Simulation summary

compound, space group, method, average volume per atom [Å^3/atom]
Lu2TeS, "R3m, no. 160", HSEsol+SOC, 22.4